Relaxed structures from a DFT study of Ge on Si's site next to Te on Si's site in Si (Fd-3m)

They can include metastable forms, forms that only their symmetry keeps from distorting, and reference structures, such as a clean host or a free molecule. Many lattices were held, and may come from another functional. Learned potentials proposed many of the starting structures, and made any amorphous part.

A supercell with the defect (1 Ge, 214 Si and 1 Te atoms), relaxed in r2SCAN:
216
Lattice="16.3327 0 0 0 0 16.3327 0 -16.3327 0" pbc="T T T"
Si 0.68 -15.651 0.68
Si 6.125 -15.652 0.683
Si 11.567 -15.651 0.682
Si 3.403 -12.93 0.682
Si 8.847 -12.93 0.681
Si 14.29 -12.927 0.68
Si 0.681 -10.207 0.684
Si 6.125 -10.208 0.681
Si 11.568 -10.208 0.68
Si 3.404 -7.488 0.681
Si 8.847 -7.486 0.68
Si 14.29 -7.487 0.68
Si 0.68 -4.765 0.681
Si 6.127 -4.765 0.679
Si 11.568 -4.765 0.68
Si 3.404 -2.042 0.68
Si 8.843 -2.042 0.684
Si 14.29 -2.042 0.681
Si 4.764 -14.29 2.042
Si 10.207 -14.29 2.042
Si 15.651 -14.289 2.037
Si 2.043 -11.567 2.04
Si 7.486 -11.569 2.042
Si 12.929 -11.568 2.041
Si 15.652 -8.852 2.034
Si 4.765 -8.848 2.041
Si 10.208 -8.847 2.041
Si 2.042 -6.129 2.037
Si 7.487 -6.126 2.041
Si 12.93 -6.125 2.039
Si 4.766 -3.404 2.037
Si 10.202 -3.403 2.034
Si 15.65 -3.406 2.037
Si 2.043 -0.679 2.037
Si 7.487 -0.679 2.04
Si 12.926 -0.681 2.038
Si 3.402 -15.654 3.402
Si 8.845 -15.652 3.402
Si 14.286 -15.649 3.396
Si 0.675 -12.925 3.398
Si 6.123 -12.932 3.405
Si 11.566 -12.93 3.402
Si 3.403 -10.21 3.403
Si 8.847 -10.208 3.403
Si 14.29 -10.206 3.399
Si 0.681 -7.505 3.387
Si 6.125 -7.489 3.403
Si 11.569 -7.486 3.402
Si 3.406 -4.769 3.395
Si 8.848 -4.765 3.4
Si 14.291 -4.765 3.402
Si 0.679 -2.044 3.394
Si 6.131 -2.048 3.396
Si 11.552 -2.042 3.389
Si 15.65 -6.15 4.74
Si 2.046 -3.407 4.745
Si 12.909 -3.407 4.743
Si 15.648 -0.678 4.745
Si 2.046 -14.281 4.753
Si 7.486 -14.29 4.763
Si 12.93 -14.291 4.762
Si 4.764 -11.569 4.763
Si 10.207 -11.569 4.763
Si 15.651 -11.562 4.759
Si 2.044 -8.852 4.76
Si 7.486 -8.848 4.762
Si 12.929 -8.849 4.762
Si 4.764 -6.125 4.763
Si 10.206 -6.125 4.762
Si 7.491 -3.404 4.761
Si 4.777 -0.677 4.75
Si 10.201 -0.679 4.758
Si 6.125 -15.654 6.126
Si 0.652 -15.627 6.098
Si 11.555 -15.647 6.114
Si 3.401 -12.93 6.126
Si 8.845 -12.93 6.124
Si 14.285 -12.918 6.115
Si 0.68 -10.207 6.123
Si 6.124 -10.209 6.124
Si 11.567 -10.208 6.123
Si 3.409 -7.496 6.119
Si 8.847 -7.488 6.123
Si 14.292 -7.491 6.123
Si 0.704 -4.812 6.073
Si 6.132 -4.769 6.121
Si 11.564 -4.763 6.123
Si 3.434 -2.072 6.093
Si 8.847 -2.042 6.123
Si 14.251 -2.022 6.077
Si 15.484 -3.583 7.274
Si 2.18 -0.551 7.347
Si 4.774 -14.281 7.481
Si 10.203 -14.288 7.484
Si 15.65 -14.265 7.474
Si 2.043 -11.565 7.484
Si 7.487 -11.567 7.484
Si 12.926 -11.564 7.486
Si 4.767 -8.852 7.484
Si 10.203 -8.852 7.481
Si 15.652 -8.85 7.483
Si 2.05 -6.138 7.478
Si 7.49 -6.129 7.485
Si 12.915 -6.141 7.476
Si 4.783 -3.407 7.482
Si 10.205 -3.403 7.483
Si 7.49 -0.679 7.484
Si 12.912 -0.676 7.47
Si 8.847 -15.651 8.847
Si 14.218 -15.575 8.794
Si 0.678 -12.921 8.849
Si 11.543 -12.908 8.847
Si 3.404 -10.207 8.847
Si 8.843 -10.207 8.846
Si 14.29 -10.208 8.847
Si 0.684 -7.493 8.844
Si 6.14 -7.505 8.846
Si 11.558 -7.496 8.847
Si 3.455 -4.812 8.823
Si 8.847 -4.765 8.847
Si 6.133 -2.044 8.848
Si 11.562 -2.039 8.845
Si 3.429 -15.627 8.875
Si 6.13 -12.925 8.853
Si 14.26 -4.797 8.857
Te 0.667 -2.078 8.86
Si 2.053 -14.265 10.21
Si 7.49 -14.289 10.209
Si 12.898 -14.261 10.21
Si 4.769 -11.562 10.208
Si 10.196 -11.555 10.208
Si 15.649 -11.564 10.211
Si 2.045 -8.85 10.208
Si 7.494 -8.852 10.208
Si 12.93 -8.848 10.206
Si 4.787 -6.15 10.21
Si 10.204 -6.127 10.206
Si 15.656 -6.129 10.204
Si 7.49 -3.406 10.21
Si 12.921 -3.407 10.204
Si 4.782 -0.678 10.212
Si 10.203 -0.678 10.208
Si 2.253 -3.583 10.376
Ge 15.435 -0.429 10.425
Si 11.563 -15.651 11.568
Si 0.733 -15.575 11.642
Si 6.131 -15.649 11.574
Si 3.412 -12.918 11.575
Si 8.847 -12.927 11.57
Si 14.291 -12.93 11.569
Si 0.68 -10.208 11.57
Si 6.129 -10.206 11.57
Si 11.568 -10.206 11.57
Si 3.405 -7.492 11.568
Si 8.847 -7.487 11.57
Si 14.291 -7.487 11.569
Si 0.671 -4.798 11.6
Si 6.125 -4.765 11.569
Si 11.564 -4.769 11.57
Si 14.229 -2.081 11.631
Si 3.45 -2.022 11.609
Si 8.846 -2.042 11.57
Si 4.765 -14.291 12.93
Si 10.206 -14.289 12.93
Si 2.042 -11.564 12.934
Si 7.486 -11.568 12.931
Si 12.931 -11.566 12.929
Si 4.766 -8.849 12.931
Si 10.208 -8.846 12.93
Si 15.654 -8.848 12.93
Si 2.052 -6.141 12.945
Si 7.488 -6.125 12.93
Si 12.932 -6.124 12.928
Si 10.206 -3.402 12.931
Si 15.657 -3.407 12.939
Si 2.057 -0.676 12.948
Si 7.49 -0.681 12.934
Si 15.65 -14.261 12.962
Si 4.784 -3.407 12.951
Si 12.904 -0.672 12.956
Si 8.846 -15.651 14.293
Si 14.292 -15.651 14.297
Si 3.413 -15.647 14.305
Si 0.681 -12.908 14.317
Si 6.125 -12.93 14.294
Si 11.569 -12.93 14.291
Si 3.404 -10.208 14.293
Si 8.847 -10.208 14.292
Si 14.29 -10.206 14.292
Si 0.681 -7.496 14.302
Si 6.125 -7.486 14.291
Si 11.569 -7.486 14.291
Si 3.404 -4.763 14.296
Si 8.847 -4.765 14.292
Si 14.29 -4.768 14.296
Si 0.682 -2.039 14.298
Si 6.138 -2.042 14.308
Si 11.55 -2.042 14.31
Si 2.044 -14.288 15.657
Si 7.486 -14.29 15.653
Si 12.93 -14.289 15.654
Si 4.765 -11.569 15.653
Si 10.209 -11.569 15.652
Si 15.652 -11.555 15.664
Si 2.046 -8.852 15.657
Si 7.487 -8.847 15.652
Si 12.93 -8.846 15.652
Si 4.765 -6.125 15.654
Si 10.208 -6.125 15.652
Si 15.653 -6.127 15.655
Si 2.044 -3.403 15.655
Si 7.494 -3.403 15.657
Si 12.929 -3.402 15.654
Si 4.769 -0.679 15.659
Si 10.197 -0.675 15.663
Si 15.652 -0.678 15.657
